Computed values

- GeSi5(100) surface (#44), H-terminated 3.9 Å slab: HSEsol ionization energy 5.56 eV
- ZrO2 (Pca21), (100) surface, 13.1 Å film: optB88-vdW ionization energy 7.27 eV